DFT results

When the reaction HF(g) → HF(surface, split or whole) on H-terminated Si(100)-(2×1), one H per dimer atom, with 1.7 HF per nm² adsorbed (1.18 nm² surface cell) is calculated with r2SCAN+rVV10 (remark: this method missed its lab check on metals; a rebuilt layer, which a real surface needn't reach), the mean energy change of the reaction on going from zero to this coverage is -1.45 eV and the mean ΔE<sub>rxn</sub> from 0.8 nm⁻² up to this coverage is -1.65 eV.
We ran r2SCAN with HSE06 band edges + a polaron self-interaction correction on interstitial Ti (Ti<sub>i</sub>) in cubic indium(III) oxide (at the chemical-potential limit giving the lowest formation energy, Δμ(Ti) = -3.86 eV (elemental reference)) (remark: a lower state may be missing; not checked against measurements) and found that its formation energy at the VBM for charge state +3 is -4.70 eV.
We ran DFT (r2SCAN) on a S-on-Ni substitution (SNi) in B2 nickel monoaluminide (Pm-3m) (remark: not checked against measurements) and found that its principal value of the isotropic elastic dipole tensor, P (positive = expansive) is 7.5 eV.
When an O atom (bonded to 3 In and 1 Ga; 3.20 Å from the defect) at interstitial H (charge -1; as a hydroxyl; nearest metals Ga at 2.3 Å, In at 2.5 Å, In at 2.7 Å, In at 2.7 Å and In at 2.9 Å) in a-In-Ga-O (cation ratio In:Ga = 1:1) is calculated with HSE06 on r2SCAN geometries (remark: such values missed their lab check; a learned potential made the glass; metals trap two of the electrons, and in HSE06 such forms are almost never as stable as charge +1), the ¹⁷O QCC (C_Q) is 3.96 MHz.